Computed values

| formula | symmetry | case | method | remark | result | experiment |
|---|---|---|---|---|---|---|
| (11-20) CuPt-ordered GaAlAs2 surface | No. 160 | 10.1 Å thick film | PET-OMAD-S (machine-learned potential) | - | γ_surf 0.71 J/m^2 | - |
| CoNiPt6Si8 | Cm | - | AM05 | doubtful: it includes the strain energy of another functional's geometry | formation enthalpy -0.72 eV/atom | - |
| Ga3Al5P4Sb4 | No. 160 | neutral missing Al atom (VAl) (site 3 of 5), 48-atom supercell, referenced to the pure elements | PBE | - | formation energy E_f 2.63 eV | - |
| Si2CGe | No. 156 | substitutional P impurity at the C site (PC), 1 of 9 replaced | PBE | - | mean density of states in a window of roughly ±0.4 eV centred on EF 0.160 states/eV per atom | - |
| ilmenite-type LiTaO3 | R-3 | - | PET-OMAD-S (machine-learned potential) | - | bulk modulus B 88 GPa | LiTaO3 (R3c): bulk modulus = 124.6 GPa (single crystal, 298 K, constant E, Reuss value from measured single-crystal elastic constants) |
| (110) CoFe surface | No. 221 | 3.9 Å thick film | PBE | doubtful: it includes the strain energy of another functional's geometry | γ_surf 2.30 J/m^2 | - |
| Cu3Ga | No. 194 | neutral interstitial H (H_{i}), periodic cell with 24 atoms | PBE | doubtful | mean density of states in a window of roughly ±0.4 eV centred on EF 0.262 states/eV per atom | - |
| (100) TiTaGe2Si2 surface | No. 5 | 8.5 Å thick film | LDA | - | work function Φ 4.48 eV | - |
| MnBi2S2Te2 | No. 160 | substitutional Sn impurity at the Bi site (SnBi) (next to 6 S), 25% Sn-doped | rev-vdW-DF2 | - | unit cell dimension a 4.053 Å; lattice parameter c 39.24 Å; ⟨d⟩ from the doped site to its 6 NNs 2.909 Å; ΔV/V (per-atom volumes) -2.316 % | - |
| rhombohedral CrBr3 | - | two-dimensional (2D) nanosheet, layer count 2 | PBEsol | - | maximum local spin moment 2.768 μ_B | - |
| (100) Zr4TiC5 surface | No. 12 | 4.7 Å thick film | PW91 | - | work function Φ 3.21 eV | - |
| SnGe | No. 156 | neutral missing Sn atom (VSn) (site 1 of 3), 24-atom cell, Ge-rich growth conditions | PBEsol | - | formation energy E_f 2.46 eV | - |